Computed values

1. SiICl in P2₁/m: HSE06+D3 atomic volume 31.6 Å³/atom
2. LiBeSb (lithium beryllium antimonide) in F-43m: r²SCAN heat of formation -0.34 eV atom⁻¹
3. ReBe₄Si (rhenium beryllium silicide) in F-43m: r²SCAN net magnetization 0.00 Bohr magnetons per atom
4. Nb₂Sb₃S₄F in P-6m2: r²SCAN, for the best-conducting or the mean polarisation lowest plasmon energy (best-conducting or mean polarization) 4.23 eV
5. AlS (aluminum monosulfide) in P-3m1: r²SCAN+rVV10 theoretical band gap 1.71 eV
6. SbOBr (antimony oxybromide) in P2₁/m: HSE06 theoretical band gap 2.73 eV
7. Rb2Zn2TeS4 in C2/m: r²SCAN+rVV10 atomic volume 26.9 Å³/atom
8. SmCu2Ge2 in I4/mmm: r²SCAN atomic volume 17.1 Å³/atom